First-principles data

With r2SCAN, we obtain for BaCe2YbO6 (R3) a density of 7.02 g/cm³, an energy above competing phases of 34 meV/atom, a cohesive energy of 6.39 eV/atom and a states at Fermi level of 0.99 per eV per atom.
With r2SCAN, we obtain for V2SiB2 (#65) a density of 5.26 g/cm³, an energy above competing phases of 160 meV/atom, a cohesive energy of 5.87 eV/atom and a states at Fermi level of 0.54 per eV per atom.
With r2SCAN+U, we obtain for CsFeF3 (C2/c) a density of 4.43 g/cm³ and an energy above competing phases of 39 meV/atom.
Calculations on KAgNiF5 (#47) with r2SCAN+U yield a density of 4.17 g/cm³ and an energy above competing phases of 136 meV/atom.
With r2SCAN, we obtain for Ti2Pd2Pb (#127) a density of 9.76 g/cm³, an energy above competing phases of 51 meV/atom, a cohesive energy of 4.48 eV/atom and a states at Fermi level of 0.69 per eV per atom.
Calculations on Cs2In3Br9 (#160) with r2SCAN+rVV10 yield a density of 4.65 g/cm³ and a cohesive energy of 2.94 eV/atom.
Calculations on NaFe(PO4)(OH) (#2) with r2SCAN+U yield a density of 3.40 g/cm³.
With r2SCAN+U, we obtain for Sr2CoTiO6 (Fm-3m) a density of 5.59 g/cm³ and an energy above competing phases of 38 meV/atom.
Experimentally, SnSe (Pnma) has a density of 6.13 g/cm³ and a cohesive energy of 619 kJ/mol (heats of formation). With r2SCAN, we obtain for α-SnSe (#62) a density of 5.57 g/cm³, an energy above competing phases of 28 meV/atom and a cohesive energy of 3.32 eV/atom.
With r2SCAN, we obtain for LaWN3 (#12) a density of 5.86 g/cm³, an energy above competing phases of 156 meV/atom and a cohesive energy of 6.32 eV/atom.
Calculations on MgSeO3 (Pnma) with PBE yield a density of 4.25 g/cm³, an energy above competing phases of 0 meV/atom and a cohesive energy of 4.30 eV/atom.
With r2SCAN, we obtain for NaB2PO6 (#4) a density of 2.93 g/cm³ and a cohesive energy of 5.81 eV/atom.
With r2SCAN, we obtain for LuZn2 (#74) a density of 9.15 g/cm³, an energy above competing phases of -44 meV/atom, a cohesive energy of 2.84 eV/atom and a states at Fermi level of 0.44 per eV per atom.
With r2SCAN+rVV10, we obtain for V2MoO8 (#59) a density of 3.81 g/cm³, an energy above competing phases of 30 meV/atom and a cohesive energy of 5.84 eV/atom.
With r2SCAN, we obtain for ScRuRhSb (F-43m) a density of 9.41 g/cm³, a cohesive energy of 5.28 eV/atom and a states at Fermi level of 0.39 per eV per atom.
When SnS2 (P-3m1) is measured, the density is 4.5 g/cm³ (288 to 298 K) and the cohesive energy is 3.49 eV per atom (heats of formation). With r2SCAN+rVV10, we obtain for SnS2 (#122) a density of 3.74 g/cm³ and a cohesive energy of 3.59 eV/atom.